DFT results

With PBEsol, we obtain for germanium antimonide (space group Fm-3m, no. 225) a bulk modulus of 71 GPa.